First-principles data

Within DD-PBE0 on HSE06 geometries, potassium replacing aluminum (K_Al) in wurtzite aluminum nitride (P63mc) (charge +1, spin 3/2, about C3v symmetry, nucleus: N with 4 Al at 1.86 to 1.90 Å, 2.77 Å from the atom with the most spin, mean of 6 alike) (remark: a state with opposed spins is lower; the ground state is unsure) is found to have a ¹⁴N isotropic hyperfine coupling constant of 1.53 MHz, a ¹⁴N anisotropic hyperfine constant b (A∥ = a + 2b) of 0.92 MHz, an e²Qq/h (¹⁴N) of -0.09 MHz and a Voronoi spin population of the atom of 0.047 electrons.